With PBEsol, we obtain for Rb2ClBr (P4/mmm) (+1.5% biaxial strain in the (001) plane) an average ε_∞ of 2.717, a directionally averaged long-wavelength refractive index of 1.648 and a Δn (n_e − n_o) of -0.006.
With PBE, we obtain for L12 PdNi3 (FM spin arrangement) an average DOS within approximately ±0.2 eV of the Fermi level of 1.647 states/eV per atom, a DOS spin polarization near E_F of -80.66 % and a largest local magnetic moment (spin contribution) of 0.785 Bohr magnetons.
With SevenNet-0 (machine-learned potential), we obtain for ordered Si0.5Ge0.25Sn0.25 (Cm) (-0.5% (001) biaxial strain) a V/N of 24.5 Å³/atom.
Calculations on CuAgCl2 (R-3m) with PET-MAD-S 1.6 (machine-learned potential) yield a ΔH_f of -0.53 eV/atom.
With PBEsol, we obtain for SbNbO4 (Cmmm) (at 8 GPa) a lattice parameter a of 6.917 Å, a b lattice parameter of 6.980 Å, a lattice parameter c of 3.151 Å, a density of 6.084 g/cm^3, a mean nearest-neighbor separation of 2.006 Å and a min. Nb–1NN distance of 1.928 Å. Experiment gives SbNbO4 (stibiocolumbite, Pna21) at ambient pressure a density of 5.68 g/cm³.
Calculations on NiWO4 (P2/c) with PW91 yield a theoretical bandgap of 0.55 eV. As measured, it has a band gap of 2.97 eV (wolframite).
Calculations on ordered Sn0.25Ge0.25Si0.5O2 (P1) (uniaxial strain ∥ [001]: -0.75%) with PBE yield a V/N of 18.3 Å³/atom.
Calculations on ordered CdS0.5Se0.5 (P4/mmm) (uniaxial strain ∥ [001]: -1.6%) with MACE-MPA-0 (machine-learned potential) yield a strain energy of 1.602 meV atom⁻¹ and an axial stress under uniaxial loading (tensile positive) of -1.455 GPa.
Calculations on PbMgAg2 (P63/mmc) with LDA (remark: doubtful: it includes the strain energy of another functional's geometry) yield a ΔH_f of 0.14 eV/atom.
With PBEsol, we obtain for Pb2ZnReO6 (Fm-3m) an average DOS within approximately ±0.2 eV of the Fermi level of 0.393 states/eV per atom and a largest local magnetic moment (spin contribution) of 0.003 Bohr magnetons.
With GW (G₀W₀@PBE), we obtain for BiSbSeTe2 (R3m) (remark: doubtful: the gap is so narrow that the bands may be crossed or inverted) a theoretical bandgap of 0.12 eV.
Calculations on ordered LiTa0.5Nb0.5O3 (R3) ((0001)-plane biaxial strain: +2.4%, cell clamped out of plane) with r2SCAN yield a mean nearest-neighbor separation of 1.949 Å, a min. O–1NN distance of 1.897 Å and a distance from oxygen to the furthest atom in its first coordination sphere of 2.310 Å.